Calculated properties

crystal  space group  system  method  total spin moment per cell [μB]  maximum site-projected spin moment [μB]
tetragonal PdCr2Te4  I41/amd  neutral Te antisite on the Cr site, calculated in a cell of 28 atoms  HSE03  19.5  3.347